Computed values

Task: estimate the r²SCAN result for monoclinic GaAlNa4F10 [C2/m] (+5.4% shear strain between [100] and [010]) (remark: doubtful: two programs disagree under PBEsol).
Answer: min. Ga–1NN distance 1.882 angstrom and maximum first-shell bond length around gallium 1.907 angstrom